According to GGA-PBEsol, Lu3TiO (Pm-3m) has a density of states within about 0.4 eV of the Fermi level of 1.140 states/eV per atom, a spin polarisation near the Fermi level of 3.01 %, a highest zone-centre vibration of the computed cell of 376.9 cm⁻¹ and a largest spin moment on one atom of 0.841 μB.
At the MACE-MPA-0 (machine-learned potential) level, monoclinic Mg3Se3TeZn (Pm) shows a volume of 28 Å³/atom.
According to GGA-PBEsol, orthorhombic CW3 (Pnma) (on the lattice of Cr3C) has a density of states within about 0.4 eV of the Fermi level of 0.380 states/eV per atom, a shear modulus (Hill average) of 343.8 GPa, a Young's modulus (Hill average) of 930.0 GPa, a Poisson's ratio (Hill average) of 0.353, a longitudinal speed of sound in a polycrystal of 7.802 km/s and a transverse speed of sound in a polycrystal of 3.722 km/s.
According to r²SCAN, Ni8As2P (C2/m) (-1.6% biaxial strain in the (001) plane) has a density of states within about 0.4 eV of the Fermi level of 0.531 states/eV per atom, an energy relative to the unstrained cell of 4.523 meV/atom and a mean in-plane stress, positive in tension of -4.102 GPa.
According to HISS, monoclinic Pt2Se3TaTe3 (Cm) (at 4 GPa) has a density of states within about 0.2 eV of the Fermi level of 0.383 states/eV per atom.
According to HSE06, orthorhombic As2CsLi4Rb (Pmm2) has a calculated smallest direct gap of 1.365 eV.
At the r2SCAN+rVV10 level, tetragonal AsGaInSb (P4/mmm) (at 1.5 GPa) shows a density of states within about 0.2 eV of the Fermi level of 0.520 states/eV per atom and a mean Fermi velocity of 8.442 10⁵ m/s.
According to r²SCAN, trigonal CdS2Sn (P-3m1) (on the lattice of SnHgS2) has a density of states within about 0.2 eV of the Fermi level of 0.208 states/eV per atom, a mean Fermi velocity of 4.125 10⁵ m/s, a shear modulus (Hill average) of 7.97 GPa, a Young's modulus (Hill average) of 20.98 GPa, an elastic constant C11 of 75.06 GPa and an elastic constant C12 of 28.99 GPa.
According to PET-OMat-S (machine-learned potential), Y6P3As2Bi (C2/m) has a shear modulus (Hill average) of 45.78 GPa, a Young's modulus (Hill average) of 113.4 GPa, a Poisson's ratio (Hill average) of 0.238, a longitudinal speed of sound in a polycrystal of 4.923 km/s, a transverse speed of sound in a polycrystal of 2.887 km/s and an elastic Debye temperature of 326.7 K.
According to GGA-PBEsol, monoclinic Al6NiTi (C2) (-0.8% uniaxial strain along [100]) has a density of states within about 0.4 eV of the Fermi level of 0.412 states/eV per atom, an energy relative to the unstrained cell of 0.458 meV/atom and a uniaxial stress, positive in tension of -1.316 GPa.
According to r²SCAN, tetragonal CrCuGa2Ir2Ti2 (P-4m2) (+1.5% uniaxial strain along [100], other dimensions held) has a net magnetic moment of 0.2 μB/atom.
According to HSE06, monoclinic AuCuO (P21/m) (-0.5% biaxial strain in the (100) plane) has a calculated band gap of 1.5 eV.